{"formula": "NiCu₃", "sg": "Cmmm, no. 65", "xc": "r²SCAN", "electron-phonon coupling constant λ": 0.095, "electrons' mean free path at 300 K [nm]": 30.65}
{"formula": "LaMoN₃", "sg": "Pmc2₁, no. 26", "case": "uniaxial strain ε = +0.8% along [010]", "xc": "DD-RSH-CAM+SOC", "computed smallest direct gap [eV]": 2.192}